DFT results

formula; symmetry; system; functional; result
Cs7Ca2H11; I4/mmm, tetragonal; -; G0W0 with spin-orbit coupling; computed energy gap 5.01 eV
RuRhAs2; Pmc21; (110) surface; RPBE; adsorption energy of atomic hydrogen at the GGA-RPBE level -0.10 eV